DFT results

With PBE+D3(BJ), we obtain for HgBi₂TiO₆ (space group P4mm) (at 6 gigapascals) a relative change in volume ΔV/V_0 of -7.138 %. Calculations on Ga₂AlP₃ (space group P3m1) (under uniaxial strain of +1.2% in the [11̄00] direction) with PET-OMat-S (machine-learned potential) yield a volume of 21.0 Å3/atom. Calculations on In₆GaSb₇ (space group R3m) with PET-OMAD-S (machine-learned potential) yield a softest optical mode frequency at q = 0 (negative if unstable) of 20.96 cm^-1. Calculations on WMo3Se8 (space group P-6m2) (+3% shear strain between [0001] and [11-20]) with LDA yield a theoretical direct gap E_g,dir of 1.410 eV. With optB88-vdW, we obtain for TaSnSe₄ (space group P3̄m1) ((0001) in-plane biaxial strain of +3%, no out-of-plane cell relaxation) a theoretical bandgap of 0.00 eV. Calculations on B₂NP (space group Cmm2) with PBE+D3(BJ) yield an electron effective mass of 0.43 m₀. With PBE, we obtain for VMoN₂ (space group P6₃/mmc) ((0001) plane strained biaxially by +0.8%) a unit-cell edge length a of 2.817 angstrom, a c of 11.01 angstrom, a density ρ of 7.675 g/cm^3, a nearest-neighbor distance averaged over all atoms of 2.104 angstrom, a shortest V–neighbor distance in the first coordination shell of 2.075 angstrom and a largest V–ligand distance in the first coordination shell of 2.075 angstrom. With PBE, we obtain for Pd₂Te₂SeS (space group P3m1) (P3m1 site ordering, fraction of unlike pairs = 38%) a density of states within about 0.4 eV of the Fermi energy of 0.456 states/eV per atom. With PBE, we obtain for PbSi4C5 (space group R3m) a volume of 12.0 Å3/atom. With optB88-vdW, we obtain for cubic cesium trichlorogermanate (space group Pm3̄m) a volume of 29.9 Å3/atom. Calculations on ZrNbN₂ (space group I4₁/amd) ((001) plane strained biaxially by +3%) with LDA yield a unit-cell edge length a of 4.578 angstrom, a c of 8.776 angstrom, a density ρ of 7.660 g/cm^3, a nearest-neighbor distance averaged over all atoms of 2.185 angstrom, a shortest Nb–neighbor distance in the first coordination shell of 2.177 angstrom and a largest Nb–ligand distance in the first coordination shell of 2.289 angstrom. Calculations on VNbCN (space group Pmm2) with PBE yield a volume of 11.8 Å3/atom. Calculations on NbV₄Si₃ (space group I4/mcm) ((001) in-plane biaxial strain of +3.6%, no out-of-plane cell relaxation) with PBEsol yield a density of states within about 0.4 eV of the Fermi energy of 0.816 states/eV per atom, an E_strain of 51.02 meV atom⁻¹ and a mean in-plane stress (negative in compression) of 15.69 GPa. With PBE, we obtain for Cu₂PtO₂ (space group C2/c) (remark: doubtful: it includes the strain energy of another functional's geometry) a formation energy of -0.08 eV/atom. Calculations on a sheet of Bi2Se3 with r2SCAN (remark: doubtful: two programs disagree under PBEsol) yield a hole eff. mass (directional harmonic avg.) of 0.875 m₀. Calculations on Si₃GeSn₂ (space group Imm2) with PBEsol yield a volume of 24.8 Å3/atom. Calculations on Ga₄PAs₃ (space group Amm2) ((001) plane strained biaxially by +1.5%) with PBEsol yield a volume of 22.3 Å3/atom. Calculations on a sheet of Hf2SnS3Se3 with r2SCAN yield a unit-cell edge length a of 3.721 angstrom, a unit cell dimension b of 19.33 angstrom, a nearest-neighbor distance averaged over all atoms of 2.591 angstrom, a thickness between the outermost atoms of 3.316 angstrom, a shortest Hf–neighbor distance in the first coordination shell of 2.528 angstrom and a largest Hf–ligand distance in the first coordination shell of 2.679 angstrom. Calculations on a sheet of TaSn₃Se₈ (under an in-plane biaxial strain of +3%) with PBEsol yield a work function φ of 5.76 eV. Calculations on MnAuCoNi₅ (space group Pmmm) with PBE yield a theoretical bandgap of 0.00 eV. With PBE, we obtain for Pb₂ZrSnO₆ (space group Pmm2) a unit-cell edge length a of 4.156 angstrom, a unit cell dimension b of 8.266 angstrom, a c of 4.251 angstrom, a density ρ of 8.192 g/cm^3 and a nearest-neighbor distance averaged over all atoms of 2.145 angstrom. Calculations on Ge₃Sb₄ (space group P6₃/m) with PBE+D3(BJ) (remark: doubtful: it includes the strain energy of another functional's geometry) yield a formation energy of 0.31 eV/atom. With optB88-vdW, we obtain for In₄SeS₃ (space group P6̄m2) (remark: doubtful: it includes the strain energy of another functional's geometry) a relative energy vs. P3m1 ordering of 0.075 meV atom⁻¹. Calculations on KLaSn₂Se₆ (space group P4/mmm) with HSE03 yield a theoretical bandgap of 0.00 eV. Calculations on In₃Al₃P₅As (space group Pmm2) with GFN1-xTB (tight binding) yield a volume of 23.7 Å3/atom. Calculations on Sr₂AlTaO₆ (strontium aluminum tantalate) (space group P4/mmm) ((001) in-plane biaxial strain of +2%, no out-of-plane cell relaxation) with PBEsol (remark: doubtful) yield a hole eff. mass (directional harmonic avg.) of 1.259 m₀. Calculations on CdZn₃S₄ (space group P3m1) ((0001) plane strained biaxially by -1%) with PBEsol yield a unit-cell edge length a of 3.816 angstrom, a c of 12.82 angstrom, a density ρ of 4.485 g/cm^3, a nearest-neighbor distance averaged over all atoms of 2.333 angstrom, a shortest Cd–neighbor distance in the first coordination shell of 2.460 angstrom and a largest Cd–ligand distance in the first coordination shell of 2.495 angstrom. Calculations on CaSi6 (space group Cmcm) with PET-OMat-S (machine-learned potential) yield a softest optical mode frequency at q = 0 (negative if unstable) of 49.23 cm^-1. Calculations on In3PAs2 (space group Imm2) with PET-OMat-S (machine-learned potential) yield a formation energy of -0.23 eV/atom. Calculations on LiFeC₂O₆ (space group R32) with SCAN (remark: doubtful: it includes the strain energy of another functional's geometry) yield a formation energy of -1.64 eV/atom. With GFN1-xTB (tight binding), we obtain for WMo₃S₃Se₅ (space group P3m1) ((0001) plane strained biaxially by +0.8%) a hole eff. mass (directional harmonic avg.) of 1.159 m₀, an E_strain of 1.316 meV atom⁻¹ and a mean in-plane stress (negative in compression) of 1.375 GPa. Calculations on BiSbTe3 (space group Cm) with PBE+D3(BJ) yield a density ρ of 7.329 g/cm^3 and a nearest-neighbor distance averaged over all atoms of 3.057 angstrom.